DFT results

Ca2RuPtO6 (C2/m) by vdW-DF-cx => density of states within about 0.2 eV of the Fermi energy 0.406 states/eV per atom, spin polarisation in the vicinity of the Fermi level 10.11 %, max. atomic spin moment m_s 0.928 Bohr magnetons
2H-GaAs, ε_biax = -3% in the (11-20) plane by PET-OMAD-S (machine-learned potential) => strain energy per atom 16.67 meV atom⁻¹, mean in-plane stress σ_∥ (positive = tensile) -3.948 GPa
Ba4Ga (I4/m) by HSE06 => density of states within about 0.2 eV of the Fermi energy 0.730 states/eV per atom, Hill-averaged shear modulus G_H 6.86 GPa, Young's modulus E in the Hill approximation 17.15 GPa, stiffness matrix element C11 15.62 GPa, stiffness matrix element C12 10.32 GPa, stiffness matrix element C13 5.40 GPa
Ti5Se4 (I4/m) by HSE06 => mean atomic volume 17.8 Å³ per atom